Computed values

formula; space group; case; method; remark; E_surf [J m-2]
monoclinic LiGe2Br5; C2/m; (001) surface plane; r2SCAN+rVV10; -; 0.19
trigonal SrBi2O6 (strontium bismuth oxide); P-31m; (10-12) surface plane; r2SCAN+rVV10; -; 1.19
ScInO; R-3m; (0001) surface; r2SCAN; -; 0.72
Ni3Sn-type InTi3; -; (30-31) surface plane; r2SCAN; -; 1.86
orthorhombic Zr6WRe2 intermetallic; Cmcm; (010) surface plane; r2SCAN; -; 1.87
HfZr5N8; R-3m; (02-21) surface; r2SCAN; -; 1.85
hexagonal Ba3SbN; P63/mmc; (10-10) surface plane; r2SCAN; -; 0.52
Nb6Si5; Ibam; (031) surface; r2SCAN; -; 2.16
AgCdBS3; Cc; (010) surface; r2SCAN+rVV10; -; 0.52
cubic Laves phase Co2Lu; Fd-3m; (111) surface plane; r2SCAN; -; 1.75
BaSr3W4O4N8; P1; (001) surface; r2SCAN; may be polar; 3.02
CdZnGe2AsP3; P1; (02-1) surface; r2SCAN; may be polar; 0.86
cubic TaRuBi intermetallic; F-43m; (311) surface plane; r2SCAN+rVV10; may be polar; 2.01
orthorhombic HfTaWSn intermetallic; Cmcm; (010) surface plane; PBEsol; -; 1.08
tetragonal CuNi6O12 (copper nickel oxide); I41/amd; (001) surface plane; r2SCAN; -; 0.95
hexagonal Y2CS; P63/mmc; (20-21) surface plane; r2SCAN; may be polar; 1.31
rhombohedral Al4CdAs4S; R3m; (11-23) surface plane; r2SCAN; may be polar; 0.89
tetragonal FeCoNi2 intermetallic; I4/mmm; (111) surface plane; r2SCAN; -; 2.59
tetragonal Pd2AgHg intermetallic; P4/mmm; (110) surface plane; r2SCAN; -; 1.04
orthorhombic Zr2Se2S; Fddd; (111) surface plane; r2SCAN; -; 0.61
Hf4AsN4Br2; R-3m; (0001) surface; r2SCAN+D4; -; 0.10
Tl2Zn3Te4; Ibam; (123) surface; r2SCAN+rVV10; -; 0.34
rhombohedral LiVO3 (lithium vanadium oxide); R3c; (01-12) surface plane; PBEsol; -; 0.70
trigonal WB3 (tungsten boride); P-3m1; (10-11) surface plane; r2SCAN; -; 3.29
chalcopyrite GaAgTe2; -; (110) surface plane; r2SCAN+rVV10; -; 0.40
Rb2AsTe2; C2/m; (110) surface; r2SCAN; -; 0.06
Sc3NiAl3Ge2; P-62m; (11-21) surface, no spin; r2SCAN; -; 1.39
hexagonal K6O (potassium oxide); P63/m; (0001) surface plane; r2SCAN; -; 0.11
tetragonal B2PN; I-42d; (110) surface plane; r2SCAN; -; 1.46
HfPd2Au3; P4/mmm; (001) surface; r2SCAN; -; 0.84
hexagonal SnAl2GaKP4; P63mc; (0001) surface plane; r2SCAN+rVV10; may be polar; 0.72
cubic AgTe2 (silver telluride); Pa-3; (201) surface plane; r2SCAN+rVV10; -; 0.43